DFT results

Q: What does r²SCAN+rVV10 give for C28H26N4O8 in P-1, triclinic?
A: The hull distance is 187 meV/atom, the energy of cohesion is 5.11 eV per atom and the crystallographic density Dx is 1.56 g/cm^3.

Task: estimate the r2SCAN result for La2NiIr in P21/m, monoclinic.
Answer: Vzz at the Ni nucleus 4.00 ×10²¹ V/m², asymmetry parameter η of the Ni EFG tensor 0.06, Ni quadrupolar coupling magnitude 15.7 MHz and frequency of the uppermost Ni NQR line 7.83 MHz

Task: estimate the r2SCAN result for Ba3Pt2Au4 in C2/m.
Answer: interband part of Im ε(ω) at a photon energy of 3 eV 11 and interband part of Im ε(ω) at a photon energy of 5 eV 5.0

Q: What does r²SCAN+rVV10 give for C12H16Cd5Cl2N28O2 in P-1, triclinic?
A: The ΔEf is 0.0 eV per atom.